Calculated properties

With GGA-PBEsol, we obtain for bismuth on the selenium site (site 1 of 3) in WMo3Se6Te2 (space group Cm) (on 1 of 12 sublattice sites) (remark: doubtful: the moment doesn't fit the electron count, so bands are partly filled on this k-mesh) a net magnetic moment of the simulation cell (spin only) of 0.703 Bohr magnetons and a largest local spin magnetic moment μ_spin of 0.161 Bohr magnetons.
With r2SCAN+rVV10, we obtain for a neutral thallium vacancy in Tl2SeI4 (space group I4/mmm) (supercell of 28 atoms) a net magnetic moment of the simulation cell (spin only) of 0.912 Bohr magnetons and a largest local spin magnetic moment μ_spin of 0.085 Bohr magnetons.
With GGA-PBEsol, we obtain for a neutral Tl vacancy in TlSnCl3 (space group R3c) (30-atom cell) (remark: doubtful: the moment doesn't fit the electron count, so bands are partly filled on this k-mesh) a net magnetic moment of the simulation cell (spin only) of 0.556 Bohr magnetons and a largest local spin magnetic moment μ_spin of 0.107 Bohr magnetons.
Calculations on germanium on the antimony site in K2AuSb (space group Cmcm) (on 1 of 8 sublattice sites) with MS1 yield a net magnetic moment of the simulation cell (spin only) of 1 Bohr magnetons and a largest local spin magnetic moment μ_spin of 0.212 Bohr magnetons.
With AK13, we obtain for lead on the scandium site (site 2 of 2) in Sc2InAlN4 (space group P4mm) (on 1 of 8 sublattice sites) (remark: doubtful: the moment doesn't fit the electron count, so bands are partly filled on this k-mesh) a net magnetic moment of the simulation cell (spin only) of 0.749 Bohr magnetons and a largest local spin magnetic moment μ_spin of 0.193 Bohr magnetons.
With r²SCAN, we obtain for a neutral cobalt vacancy in a sheet of AgCoCl3 (supercell of 20 atoms) (remark: not the ground state) a net magnetic moment of the simulation cell (spin only) of 11 Bohr magnetons and a largest local spin magnetic moment μ_spin of 2.728 Bohr magnetons.
With HSEsol, we obtain for a neutral As vacancy in a sheet of SrGe2As2 (35-atom cell) a net magnetic moment of the simulation cell (spin only) of 1 Bohr magnetons and a largest local spin magnetic moment μ_spin of 0.091 Bohr magnetons.
With GGA-PBEsol, we obtain for a neutral arsenic vacancy in Fr2GeAs2 (space group C2/c) (supercell of 30 atoms) a net magnetic moment of the simulation cell (spin only) of 1 Bohr magnetons and a largest local spin magnetic moment μ_spin of 0.127 Bohr magnetons.